DFT results

Compound; Space group; Functional; Remark; ΔH_f [eV atom⁻¹]
MgGe2HfO5; P3m1; DFT-PBE; doubtful: it includes the strain energy of another functional's geometry; -1.93
SmNiFeGa2; I-4m2; MACE-MPA-0 (machine-learned potential); not the ground state; -0.40